Computed values

Crystal, Space group, Method, Energy width ΔE of the hyperbolic window [eV], Average interband ε₂ between 800 and 2500 nm
Y3AuO, Cmcm, DFT (r2SCAN), 0.00, 27
BaAg₂In₆, "P4/mmm, No. 123", DFT (r2SCAN), 0.00, 55
Pt₃Ag₂, "R3̄m, No. 166", DFT (r2SCAN), 0.00, 41
Nd7Pt3, P63mc, DFT (r2SCAN), 0.00, 48
NbW₃Mo₄, "Pmmm, No. 47", DFT (r2SCAN), 0.00, 30
ZrCo₄Zn₈, "I4/mmm, No. 139", DFT (r2SCAN), 0.00, 40
Y₅NiAg₄, "P4/mmm, No. 123", DFT (r2SCAN), 0.00, 25
La₂Pd₃Ga₄Sn, "P4̄m2, No. 115", DFT (r2SCAN), 0.00, 34
La₂Cu₂Ga, "Cmmm, No. 65", DFT (r2SCAN), 0.00, 43
YPd4Ga2Al, R-3m, DFT (r2SCAN), 0.00, 32
YAl₂Sn, "P4/mmm, No. 123", DFT (r2SCAN), 0.00, 32
Gd2IrPb, P4/mmm, DFT (r2SCAN), 0.08, 40
Th₃Si₂, "P4/mbm, No. 127", DFT (r2SCAN), 0.00, 51
Co₈Ge, "I4/mmm, No. 139", DFT (r2SCAN), 0.00, 51
TaNb, "P2₁/m, No. 11", DFT (r2SCAN), 0.00, 20
Y2Cu2Au, P4/mbm, DFT (r2SCAN), 0.00, 34
ZrCu2Zn9, P6/mmm, DFT (r2SCAN), 0.00, 43
Y₃MgCu₄, "R3̄m, No. 166", DFT (r2SCAN), 0.00, 38
La2MgPd4Si3, P-4m2, DFT (r2SCAN), 0.00, 36
RhIr₂Zn₅, "I4/mmm, No. 139", DFT (r2SCAN), 0.00, 43
Sr₂NiIr₃Sb₄, "P4̄m2, No. 115", DFT (r2SCAN), 0.00, 33
Ca₃ZnAl, "Cmcm, No. 63", DFT (r2SCAN), 0.00, 28
NiAu6Zn12, R-3m, DFT (r2SCAN), 0.00, 55
Ru₂ZnSi, "Cmcm, No. 63", DFT (r2SCAN), 0.00, 29